DFT results

DFT-PBEsol gives CdCrSTe (P3m1, #156) (uniaxial strain ε = -0.5% along [1$\bar{1}$00]) a mean ε$_{trans}$ of 0.179 %.

DFT (LDA) predicts that wurtzite GaAs (uniaxial strain ε = -0.75% along [11$\bar{2}$0]) has a mean ε$_{trans}$ of 0.180 %.